{"compound": "Ca2AgN", "space_group": "Cmcm", "method": "DFT-r2SCAN", "B_0 [GPa]": 55}
{"compound": "Sc4C3", "space_group": "R-3m", "method": "r2SCAN+rVV10", "cell volume per atom [Å3/atom]": 14}
{"compound": "TiTc", "space_group": "Pm-3m", "system": "(111) surface", "method": "DFT-r2SCAN", "WF [eV]": 3.9}
{"compound": "Ba23Sr6CuO30", "space_group": "P1", "method": "DFT-r2SCAN", "cell volume per atom [Å3/atom]": 20}
{"compound": "SnGe2", "space_group": "Imma", "system": "(001) slab", "method": "DFT-r2SCAN", "ionization potential [eV]": 4.4}
{"compound": "CsCe24O48", "space_group": "C2/m", "method": "DFT-r2SCAN", "calculated electronic band gap [eV]": 0.0}
{"compound": "Lu3Pd2", "space_group": "Pmmm", "method": "a learned potential, harmonic, on a structure that the potential relaxed and DFT didn't", "frequency of the softest zone-centre optic mode with a machine-learning interatomic potential (negative when imaginary) [cm-1]": 2, "highest Γ-point phonon frequency without LO-TO splitting (machine-learning potential) [cm-1]": 140, "MLIP-predicted frequency of the softest cell-doubling mode (negative for an unstable mode) [cm-1]": -28, "MLIP minimum phonon frequency ω_min (negative if imaginary, otherwise 0) [cm-1]": -28, "MLIP maximum phonon frequency [cm-1]": 144}
{"compound": "Hg17Te2", "space_group": "P-3m1", "method": "r2SCAN+rVV10", "cell volume per atom [Å3/atom]": 27}
{"compound": "ZrMoO4", "space_group": "I41/amd", "system": "neutral O vacancy", "method": "r2SCAN+U", "vacancy-induced change in total magnetic moment [Bohr magnetons]": 2}
{"compound": "PmAlO3", "space_group": "Pnma", "method": "DFT-r2SCAN", "E_f [eV atom⁻¹]": -3.6}
{"compound": "ordered Ta0.8Nb0.2C", "space_group": "P-3m1", "system": "H interstitial defect (H_{i})", "method": "DFT-r2SCAN", "binding energy for single-H insertion [eV]": -1.02, "lattice volume expansion due to a single hydrogen interstitial [Å^3]": 2.1, "change in total magnetization of the cell upon insertion of one H atom [Bohr magnetons]": 0.00}
{"compound": "BaTiSiO5", "space_group": "P2_1/c", "method": "DFT-HSE06", "cell volume per atom [Å3/atom]": 15}
{"compound": "YAgSn", "space_group": "F-43m", "method": "DFT-r2SCAN", "magnetic moment per atom [μ_B/atom]": 0.0}
{"compound": "RbAcSiO4", "space_group": "Pnma", "system": "(210) slab", "method": "DFT-r2SCAN", "remark": "on (210), next to Ac and O", "activation barrier E_a for dissociative adsorption of H2(g) calculated with the r2SCAN functional [eV]": 0.42, "H2 dissociation barrier relative to the adsorbed molecule at the r2SCAN level [eV]": 0.53, "E_TS for H2 dissociation in r2SCAN [eV]": 0.42}
{"compound": "Ba2GaV2O9", "space_group": "P2_1/m", "method": "r2SCAN+U", "E_f [eV atom⁻¹]": -2.6}
{"compound": "LaAlN2", "space_group": "P4/nmm", "method": "DFT-r2SCAN", "E_f [eV atom⁻¹]": -1.5}
{"compound": "Cu5Al25TeS39", "space_group": "P1", "method": "r2SCAN+rVV10", "cell volume per atom [Å3/atom]": 20}
{"compound": "Sc8C3N", "space_group": "R-3m", "method": "DFT-r2SCAN", "magnetic moment per atom [μ_B/atom]": 0.0}
{"compound": "TiV2MoO10", "space_group": "P2_1", "method": "r2SCAN+U", "mass density [g/cc]": 3.17, "energy relative to competing phases [meV per atom]": 39}
{"compound": "Nb2VO3", "space_group": "P4/mmm", "method": "DFT-r2SCAN", "cell volume per atom [Å3/atom]": 12}
{"compound": "ZnSc2O4", "space_group": "Fd-3m", "method": "r2SCANh", "calculated electronic band gap [eV]": 4.6}
{"compound": "K15Ga7Al8O28(NH2)F3", "space_group": "P1", "method": "DFT-HSE06", "calculated electronic band gap [eV]": 5.0}
{"compound": "Ca7LaW7SbO32", "space_group": "P-4", "method": "DFT-r2SCAN", "modulus of rigidity [GPa]": 37, "elastic modulus [GPa]": 98}
{"compound": "ordered W0.5Mo0.5S2", "space_group": "P-6m2", "system": "H interstitial defect (H_{i})", "method": "r2SCAN+rVV10, against HSE06's band edges", "donor ionization energy ΔE_D from the conduction band edge [eV]": 0.50, "depth of the defect's deepest level from the nearer band edge [eV]": 0.50, "formation energy of interstitial H⁺ with the Fermi level at the valence band maximum [eV]": 1.38}
{"compound": "Li4Sc3Zr7Ir8Cu3Sn6Sb4", "space_group": "Pm", "system": "(10-1) slab", "method": "DFT-r2SCAN", "remark": "may be polar", "surface energy per unit area [J/m2]": 1.7}
{"compound": "La3In2Ga3O12", "space_group": "Ia-3d", "method": "DFT-r2SCAN", "E_f [eV atom⁻¹]": -2.7}
{"compound": "Sc4GeP2Se", "space_group": "P4/mmm", "method": "DFT-r2SCAN", "magnetic moment per atom [μ_B/atom]": 0.0}
{"compound": "Ag2CrO2", "space_group": "P-3m1", "method": "DFT-r2SCAN", "E_f [eV atom⁻¹]": -1.3}
{"compound": "Cs4HfTiAs4", "space_group": "I222", "method": "r2SCAN+rVV10", "E_f [eV atom⁻¹]": -0.8}
{"compound": "Tm7P3S6", "space_group": "P-31m", "method": "DFT-r2SCAN", "remark": "4f levels left out", "calculated electronic band gap [eV]": 0.8}
{"compound": "RbOs(PO4)2", "space_group": "C2/m", "method": "DFT-r2SCAN", "modulus of rigidity [GPa]": 24, "elastic modulus [GPa]": 61}
{"compound": "La4Ru15SbAs45Te3", "space_group": "R3", "method": "DFT-r2SCAN", "mass density [g/cc]": 7.61, "E_coh [eV atom⁻¹]": 4.15, "Fermi-level density of states [per eV per atom]": 0.104}